First-principles data

Calculations on cubic perovskite SrTaO3 [Pm-3m] with r2SCAN yield a net spin moment of 0.00 Bohr magnetons per atom.

Calculations on Sr8Pd23NbO32 [Imm2] with r2SCAN yield a net spin moment of 0.00 Bohr magnetons per atom.

Calculations on TiV [P2₁/m] with r2SCAN yield a net spin moment of 0.00 Bohr magnetons per atom.

With r2SCAN, we obtain for ZrRhGe [Pnma] a net spin moment of 0.00 Bohr magnetons per atom.